formula, symmetry, case, method, electron affinity (EA) [eV]
Ge2Si3 (001), C2/m, 10.6 Å film with H-terminated surfaces, DFT-LDA, 3.85